First-principles data

Q: What does DFT-HSE06 give for a substitutional sodium impurity at the platinum site (Na_Pt) (site 1 of 2) in D024 TiPt3 (P6_3/mmc, hexagonal) (dopant: Na, 2.78%) (remark: doubtful: the average over energy may be far from the value at the Fermi level itself, and can even change the other way)?
A: The density of states within about 0.4 eV of the Fermi level is 0.263 states/eV per atom.

Task: estimate the SG4 result for a substitutional lead impurity at the niobium site (Pb_Nb) in B1 niobium carbide (1/16 substitution).
Answer: density of states within about 0.4 eV of the Fermi level 0.369 states/eV per atom

Q: What does DFT-PBEsol give for Mg14YMn (P-6m2, hexagonal)?
A: The density of states within about 0.4 eV of the Fermi level is 0.579 states/eV per atom, the spin polarisation near the Fermi level is -15.27 % and the largest spin moment on one atom is 3.999 μB.

Task: estimate the r2SCAN-L result for ScRhAu2 (P4/mmm, tetragonal).
Answer: density of states within about 0.4 eV of the Fermi level 0.184 states/eV per atom

Q: What does r2SCAN-L give for YPo (Fm-3m)?
A: The density of states within about 0.4 eV of the Fermi level is 0.665 states/eV per atom.

Task: estimate the DFT-r2SCAN result for a neutral zirconium vacancy (V_Zr) (next to 3 C and 3 N) in Hf2Zr3C2N3 (Cm, monoclinic) (supercell size: 30 atoms).
Answer: density of states within about 0.4 eV of the Fermi level 0.214 states/eV per atom

Task: estimate the DFT (LDA) result for Li2MgIn (Fm-3m, cubic).
Answer: density of states within about 0.4 eV of the Fermi level 0.281 states/eV per atom

Q: What does mBEEF give for a substitutional lithium impurity at the magnesium site (Li_Mg) (site 1 of 2) in Mg3HfAu4 (P4/mmm, tetragonal) (1/12 substitution)?
A: The density of states within about 0.4 eV of the Fermi level is 0.442 states/eV per atom.

Task: estimate the DFT-HSE06 result for a substitutional silicon impurity at the phosphorus site (Si_P) in In4N2PAs (P3m1, trigonal) (1/4 substitution).
Answer: density of states within about 0.4 eV of the Fermi level 0.114 states/eV per atom

Task: estimate the HISS result for a substitutional tungsten impurity at the niobium site (W_Nb) (site 2 of 2) in Ti5Nb3CN7 (Cm, monoclinic) (1/6 substitution).
Answer: density of states within about 0.4 eV of the Fermi level 0.260 states/eV per atom

Q: What does rev-vdW-DF2 give for MgAu5Al (P4/mmm, tetragonal)?
A: The density of states within about 0.4 eV of the Fermi level is 0.287 states/eV per atom.

Q: What does DFT-PBEsol give for CuAuAg3 (C2/c, monoclinic) (remark: doubtful: the k-mesh, or the interpolation on it, may be too coarse)?
A: The density of states within about 0.4 eV of the Fermi level is 0.267 states/eV per atom.

Q: What does HISS give for LaRhGe2 (Cmcm, orthorhombic)?
A: The density of states within about 0.4 eV of the Fermi level is 0.375 states/eV per atom.

Task: estimate the vdW-DF-cx result for ZrCoC (P-62m, hexagonal).
Answer: density of states within about 0.4 eV of the Fermi level 0.586 states/eV per atom, spin polarisation near the Fermi level -1.77 % and largest spin moment on one atom 0.734 μB

Q: What does GFN1-xTB (tight binding) give for a substitutional antimony impurity at the germanium site (Sb_Ge) (site 4 of 4) in Si5CGe4 (P1, triclinic) (1/12 substitution)?
A: The density of states within about 0.4 eV of the Fermi level is 0.195 states/eV per atom.

Task: estimate the DFT-r2SCAN result for Zr3Ti2TaN6 (C2/m).
Answer: density of states within about 0.4 eV of the Fermi level 0.394 states/eV per atom

Q: What does DFT-HSE06 give for a substitutional palladium impurity at the niobium site (Pd_Nb) in anti-NiAs-type niobium nitride (1/18 substitution)?
A: The density of states within about 0.4 eV of the Fermi level is 0.131 states/eV per atom.

Task: estimate the BEEF-vdW result for Pb2CdS2Se (I4/mmm, tetragonal).
Answer: density of states within about 0.4 eV of the Fermi level 0.115 states/eV per atom

Task: estimate the DFT-r2SCAN result for a neutral Te vacancy (next to 2 Ga and 4 In) in In4Ga3Te6Se (P-1) (28-atom cell).
Answer: density of states within about 0.4 eV of the Fermi level 0.333 states/eV per atom

Task: estimate the AM05 result for Sr2Zn2HgAl (P-6m2, hexagonal).
Answer: density of states within about 0.4 eV of the Fermi level 0.596 states/eV per atom

Q: What does MS0 give for In3N2As (Cm, monoclinic)?
A: The density of states within about 0.4 eV of the Fermi level is 0.073 states/eV per atom.

Task: estimate the DFT-r2SCAN result for RuNi4 (I4/m, tetragonal).
Answer: density of states within about 0.4 eV of the Fermi level 1.492 states/eV per atom

Task: estimate the HISS result for a substitutional nitrogen impurity at the carbon site (N_C) in Ge5Si2C (Cmm2, orthorhombic) (1/4 substitution).
Answer: density of states within about 0.4 eV of the Fermi level 0.085 states/eV per atom

Q: What does HSE06+D3(BJ) give for a neutral tantalum antisite on the tungsten site (Ta_W) (site 2 of 2) in TaW3Se8 (Imm2, orthorhombic) (supercell size: 24 atoms)?
A: The density of states within about 0.4 eV of the Fermi level is 0.231 states/eV per atom.

Task: estimate the rSCAN result for a substitutional hafnium impurity at the titanium site (Hf_Ti) in Ti2SiAs3 (P-4m2, tetragonal) (1/8 substitution).
Answer: density of states within about 0.4 eV of the Fermi level 0.313 states/eV per atom

Q: What does LAK give for a substitutional sulfur impurity at the phosphorus site (S_P) in CrP (chromium phosphide) (P-6m2, hexagonal) (dopant: S, 5.56%)?
A: The density of states within about 0.4 eV of the Fermi level is 0.487 states/eV per atom.

Task: estimate the vdW-DF3-opt2 result for Mo2GeSi3 (P4mm, tetragonal).
Answer: density of states within about 0.4 eV of the Fermi level 0.149 states/eV per atom

Task: estimate the BEEF-vdW result for RuIr (I4_1/amd, tetragonal).
Answer: density of states within about 0.4 eV of the Fermi level 1.031 states/eV per atom

Q: What does SOGGA11 give for a substitutional tin impurity at the gallium site (Sn_Ga) in AgCu2GaS4 (I-42m, tetragonal) (1/4 substitution)?
A: The density of states within about 0.4 eV of the Fermi level is 0.615 states/eV per atom.

Q: What does DFT-HSE06 give for a substitutional indium impurity at the silver site (In_Ag) in LaAg2Al2 (I4/mmm, tetragonal) (dopant: In, 25%)?
A: The density of states within about 0.4 eV of the Fermi level is 0.361 states/eV per atom.

Q: What does DFT (LDA) give for Ca2TiRh4As3 (P-4m2)?
A: The density of states within about 0.4 eV of the Fermi level is 0.614 states/eV per atom.

Task: estimate the DFT-r2SCAN result for a substitutional copper impurity at the gold site (Cu_Au) in Ti6PtAu (Pm-3, cubic) (1/4 substitution).
Answer: density of states within about 0.4 eV of the Fermi level 1.118 states/eV per atom